{"formula": "LaIn2BiTe4", "sg": "P2/m", "case": "+3.6% biaxial strain in the (001) plane, other dimensions held", "xc": "BEEF-vdW", "energy difference ΔE with respect to the unstrained lattice [meV/atom]": 17.49, "⟨σ_∥⟩ (tension positive) [GPa]": 1.928}
{"formula": "BaIn2PbO6", "sg": "R-3", "xc": "mTASK", "electron effective mass [m_0]": 0.49}
{"formula": "rock salt NbC", "sg": "Fm-3m", "case": "+2.25% uniaxial deformation along [111]", "xc": "PBEsol", "DOS within ~0.2 eV of E_F [states/eV per atom]": 0.365, "average Fermi velocity [10⁵ m/s]": 8.020, "energy difference ΔE with respect to the unstrained lattice [meV/atom]": 7.229, "axial stress under uniaxial loading (tensile positive) [GPa]": 9.718}
{"formula": "CdZn4Se4Te", "sg": "R3m", "case": "+1.6% biaxial strain in the (11-20) plane", "xc": "M08-HX", "calculated band gap E_g [eV]": 2.99}
{"formula": "TiFe5", "sg": "Cmmm", "xc": "PBEsol", "remark": "doubtful: it relaxed to a cell whose proportions differ from the given one's by over 8%", "DOS within ~0.4 eV of E_F [states/eV per atom]": 0.722, "spin polarization near the Fermi level [%]": 10.33, "largest atomic spin magnetic moment [Bohr magnetons]": 2.143}
{"formula": "HfIr3", "sg": "Pm-3m", "xc": "LDA", "DOS within ~0.2 eV of E_F [states/eV per atom]": 0.672, "average Fermi velocity [10⁵ m/s]": 5.226}
{"formula": "Zn3TeS2", "sg": "I2_12_12_1", "case": "under biaxial strain of +1% in the (001) plane", "xc": "PBEsol", "remark": "without LO-TO splitting", "highest phonon wavenumber at q = 0 (without LO–TO splitting) [cm-1]": 317}
{"formula": "BiGaF6", "sg": "R-3", "case": "under biaxial strain of +1% in the (11-20) plane, other dimensions fixed", "xc": "HSE06", "calculated band gap E_g [eV]": 6.14}
{"formula": "Zr5Sn3O16", "sg": "P1", "xc": "HSE06", "remark": "doubtful: it includes the strain energy of another functional's geometry", "alloy formation enthalpy from the Pbca parent compounds ZrO2 and SnO2 [meV/atom]": 12.28}
{"formula": "GePbCSn", "sg": "P-4m2", "xc": "r²SCAN", "remark": "without LO-TO splitting", "highest phonon wavenumber at q = 0 (without LO–TO splitting) [cm-1]": 473}
{"formula": "MgV2S6", "sg": "C2/m", "xc": "r²SCAN", "remark": "doubtful", "average electronic part of the relative permittivity": 9.060, "zero-frequency electronic refractive index (directional average)": 3.010}
{"formula": "wolframite-type MgWO4", "xc": "r²SCAN", "remark": "without LO-TO splitting", "highest phonon wavenumber at q = 0 (without LO–TO splitting) [cm-1]": 921, "observed": "highest zone-centre phonon 916.8 cm⁻¹ (wolframite, 298 K, highest Raman-active mode, Ag; infrared modes not listed, Raman spectroscopy)"}
{"formula": "BeHg3Te4", "sg": "P-43m", "xc": "r²SCAN", "formation energy [eV per atom]": -0.23}
{"formula": "In4Sb2S3", "sg": "P-3m1", "xc": "r2SCAN+D3(BJ)", "DOS within ~0.2 eV of E_F [states/eV per atom]": 0.333}
{"formula": "HgBr", "sg": "I4/mmm", "case": "lattice parameters set to HgCl values", "xc": "EV93", "calculated band gap E_g [eV]": 2.10}
{"formula": "CaPbCl4", "sg": "P4/mmm", "xc": "rSCAN", "hole conductivity effective mass (directional harmonic mean) [m_0]": 1.180}